Calculated properties

According to DFT (PBEsol), TiWN₂ in No. 166 (under an applied pressure of 3 GPa) has a volume of 10 Å³ per atom.